Formula  Case  Functional  Remark  Result
3C-SiC:Zn (F-43m, [Zn] = 1.5×10²¹ cm⁻³, 3.12% of Si sites)  neutral dopants in a periodic supercell, undoped r2SCAN lattice parameters, without SOC  r2SCAN meta-GGA  not checked against measurements; its carriers are neither clearly free nor bound  ΔEC on doping (host-core aligned) 0.156 eV; Bloch character retained by the conduction band edge 96 %; percentage contribution of zinc to the conduction band minimum (CBM) 2.5 %; exchange splitting of the conduction band minimum (minority minus majority spin) 0.017 eV
4H-SiC (P63mc) with In on 1.56% of the Si sites (7.6×10²⁰ cm⁻³)  periodic array of neutral dopants, site beside 4 C (hexagonal), at the undoped r2SCAN lattice, site symmetry 3m, no spin-orbit coupling  HSE06 on r2SCAN geometries  not checked against measurements; another form is close in energy, and other methods may prefer it; its carriers are neither clearly free nor bound  ΔEC on doping (host-core aligned) 0.048 eV; Bloch character retained by the conduction band edge 98 %; percentage contribution of indium to the conduction band minimum (CBM) 0.9 %; exchange splitting of the conduction band minimum (minority minus majority spin) 0.005 eV
cubic BN (F-43m) with Zn at 3.12% of the B positions and a dopant density of 2.7 × 10²¹ /cm³  neutral dopants in a periodic supercell, undoped r2SCAN lattice parameters, without SOC  TASK on r2SCAN geometries  not checked against measurements; its carriers are neither clearly free nor bound  ΔEC on doping (host-core aligned) 0.121 eV; Bloch character retained by the conduction band edge 96 %; percentage contribution of zinc to the conduction band minimum (CBM) 4.7 %; exchange splitting of the conduction band minimum (minority minus majority spin) 0.006 eV
2H-WSe2:Mn (P63/mmc, [Mn] = 6.7×10²⁰ cm⁻³, 4.17% of W sites)  bulk vdW solid, neutral dopant array, undoped-host lattice parameters from r2SCAN+rVV10, site point group mm2, SOC off  r2SCAN on r2SCAN+rVV10 geometries  not checked against measurements; another form is close in energy, and other methods may prefer it  ΔEC on doping (host-core aligned) 0.047 eV; Bloch character retained by the conduction band edge 83 %; percentage contribution of manganese to the conduction band minimum (CBM) 2.0 %; exchange splitting of the conduction band minimum (minority minus majority spin) -0.070 eV
Tl-doped 3C-SiC (F-43m, 7.6×10²⁰ cm⁻³, 1.56% of Si sites substituted)  neutral dopants in a periodic supercell, undoped r2SCAN lattice parameters, without SOC  r2SCAN meta-GGA  not checked against measurements; its carriers are neither clearly free nor bound  ΔEC on doping (host-core aligned) 0.076 eV; Bloch character retained by the conduction band edge 96 %; percentage contribution of thallium to the conduction band minimum (CBM) 1.4 %; exchange splitting of the conduction band minimum (minority minus majority spin) 0.005 eV
4H-SiC:Zn (P63mc, [Zn] = 3.0×10²¹ cm⁻³, 6.25% of Si sites)  charge-neutral periodic doping, hexagonal site bonded to 4 carbon atoms, cell fixed to the undoped r2SCAN lattice, dopant site symmetry 3m, no spin-orbit interaction  r2SCAN meta-GGA  not checked against measurements; another form is close in energy, and other methods may prefer it; its carriers are neither clearly free nor bound  ΔEC on doping (host-core aligned) 0.289 eV; Bloch character retained by the conduction band edge 92 %; percentage contribution of zinc to the conduction band minimum (CBM) 2.8 %; exchange splitting of the conduction band minimum (minority minus majority spin) 0.015 eV
As-doped GaN (P63mc, 6.25% of N sites substituted, 2.7×10²¹ cm⁻³)  neutral dopants in a periodic supercell, undoped r2SCAN lattice parameters, without SOC  LAK on r2SCAN geometries  not checked against measurements  ΔEC on doping (host-core aligned) 0.031 eV; Bloch character retained by the conduction band edge 86 %; percentage contribution of arsenic to the conduction band minimum (CBM) 0.9 %
AlP (F-43m) with Ge replacing 3.12% of the P atoms (7.6×10²⁰ cm⁻³)  periodically repeated neutral impurity with -43m point symmetry, at the pure host's r2SCAN lattice constants, SOC not included  LAK on r2SCAN geometries  not checked against measurements; another form is close in energy, and other methods may prefer it; its carriers are neither clearly free nor bound  ΔEC on doping (host-core aligned) 0.031 eV; Bloch character retained by the conduction band edge 99 %; percentage contribution of germanium to the conduction band minimum (CBM) 1.1 %; exchange splitting of the conduction band minimum (minority minus majority spin) 0.006 eV
Mn-doped ZnO (P63mc, 6.25% of Zn sites substituted, 2.6×10²¹ cm⁻³)  neutral dopants in a periodic supercell, undoped r2SCAN lattice parameters, without SOC  HSE06 on r2SCAN geometries  not checked against measurements  ΔEC on doping (host-core aligned) 0.061 eV; Bloch character retained by the conduction band edge 99 %; percentage contribution of manganese to the conduction band minimum (CBM) 2.2 %; exchange splitting of the conduction band minimum (minority minus majority spin) 0.075 eV
2H-WS2 (P63/mmc) with C on 2.08% of the S sites (7.7×10²⁰ cm⁻³)  bulk layered crystal, periodic array of neutral dopants, at the undoped r2SCAN+rVV10 lattice, no spin-orbit coupling  HSE06 on r2SCAN+rVV10 geometries  not checked against measurements  ΔEC on doping (host-core aligned) 0.079 eV; Bloch character retained by the conduction band edge 91 %; percentage contribution of carbon to the conduction band minimum (CBM) 0.4 %
InGaZnO4 (R3m) with Mn on 11.1% of the Zn sites (1.4×10²¹ cm⁻³)  crystal with Ga and Zn in separate layers, periodic array of neutral dopants, at the undoped r2SCAN lattice, no spin-orbit coupling  HSE06 on r2SCAN geometries  not checked against measurements  ΔEC on doping (host-core aligned) 0.030 eV; Bloch character retained by the conduction band edge 99 %; percentage contribution of manganese to the conduction band minimum (CBM) 0.8 %; exchange splitting of the conduction band minimum (minority minus majority spin) 0.028 eV
cubic BN (F-43m) with Ge at 6.25% of the N positions and a dopant density of 5.3 × 10²¹ /cm³  periodically repeated neutral impurity with -43m point symmetry, at the pure host's r2SCAN lattice constants, SOC not included  r2SCAN meta-GGA  not checked against measurements; another form is close in energy, and other methods may prefer it; its carriers are neither clearly free nor bound  ΔEC on doping (host-core aligned) 0.098 eV; Bloch character retained by the conduction band edge 93 %; percentage contribution of germanium to the conduction band minimum (CBM) 7.8 %; exchange splitting of the conduction band minimum (minority minus majority spin) 0.060 eV